DFT results

[harmonic transition-state theory on RPBE//rev-vdW-DF2] reaction Rh(acac)(cod)* → Rh(CH3C(O)CHC(CH2)O)(cod)* + H* on Rh(211) precovered with 7.9 O per nm², 1.78 nm² cell, acac: acetylacetonate, cod: 1,5-cyclooctadiene (remark: the surface itself rearranges; may be too fast, as any rise to the separated fragments isn't counted; the reactant is unbound in this method, so this means little): log10 of the forward rate constant in s⁻¹ (200 °C) = -3.4, log10 of the forward rate constant in s⁻¹ (300 °C) = -0.6, log10 of the forward rate constant in s⁻¹ (400 °C) = 1.4
[harmonic transition-state theory on rev-vdW-DF2] the reaction Ir(CH2CHCH2)(CO)3* → Ir(CO)3* + CH2CHCH2* on Ir(111) precovered with 5.6 NH per nm², 1.61 nm² cell (remark: this method missed its lab check on clean surfaces' barriers; a bond is so stretched that an adsorbate may be little more than its pieces; a ligand is bound by another atom than usual; the layer rearranges into a higher form than its reference, and a lower one may exist; an adsorbed state may be short-lived; the layer has a lower arrangement that the search missed; the barrier may be far too high, as the path may not begin at the reactant's lowest pose; the search may have missed a lower arrangement of the layer; the barrier may be far too high, as the top wasn't joined to the reactant; no saddle, as the path falls straight to the products; may be too fast, as any rise to the separated fragments isn't counted): log10 of the forward rate constant in s⁻¹ (200 °C) = 3.2, log10 of the forward rate constant in s⁻¹ (300 °C) = 4.8, log10 of the forward rate constant in s⁻¹ (400 °C) = 6.0